* amorphous InGaZnO4, O atom (bonded to 3 In and 1 Zn; 3.77 Å from the defect) at an O vacancy holding one H (charge -1; as H on metal; the missing O was bonded to 2 In and 2 Zn; nearest metals In at 2.0 Å, Zn at 2.0 Å, In at 2.5 Å, Zn at 2.8 Å and Ga at 3.6 Å): r2SCAN (remark: not checked against measurements; a learned potential made the glass; it may ionize in a larger cell; metals trap two of the electrons, and in HSE06 such forms are almost never as stable as charge +1; without the cell's charged background, about 0.2 eV higher per unit of positive charge; with the core hole its sign may differ) initial-state O 1s core-level binding energy shift relative to the O average in the defect-free film 0.13 eV, O 1s BE shift (initial state only, same atom, defective minus pristine) 0.02 eV